Calculated properties

[r2SCAN+rVV10] trigonal Ni2RbF6 in No. 162: mean atomic volume = 15.3 Å³ per atom
[r2SCAN+rVV10] monoclinic AuFe2KTe4 in No. 3: mass density = 5.54 g/cc, energy above the convex hull of competing phases = 56 meV/atom, cohesive energy = 3.37 eV atom⁻¹
[HSE06 hybrid DFT] ZnBe2N2 in P-4m2: formation enthalpy = -0.72 eV atom⁻¹
[r2SCAN+rVV10] orthorhombic TlKI2 in No. 38: rigidity modulus = 8 GPa, elastic modulus (E) = 20 GPa